Simulation summary

Cu2ZnSnS4 (space group I-42m), +2.25% uniaxial strain along [100] | r2SCAN meta-GGA | energy relative to the unstrained cell 1.666 meV/atom | uniaxial stress, positive in tension 1.225 GPa
tetragonal CaMgSF$_2$ (space group P4mm) | GGA-PBEsol | static dielectric constant 9
antiperovskite Y$_3$AlC | SevenNet-l3i5 (machine-learned potential) (remark: without LO-TO splitting) | highest zone-center phonon frequency 347 cm-1
tetragonal BaSrTe$_2$ (space group P4/mmm), -2% [001] uniaxial strain | M06 | computed band gap 3.0 eV
cubic Al$_4$As$_3$Bi (space group P$\bar{4}$3m) | r2SCAN meta-GGA | lowest optical phonon at the zone centre (negative if imaginary) 74.75 cm⁻¹
hexagonal CsBeP (space group P$\bar{6}$m2) | GGA-PBEsol | mean electron effective mass 0.33 m_e
hexagonal SrCo$_2$Al$_9$ (space group P6/mmm) | HSE06 hybrid DFT | volume 17 Å³/atom
tetragonal Nb$_2$Te (space group P4/nmm) | r²SCAN+D3(BJ) | volume 21 Å³/atom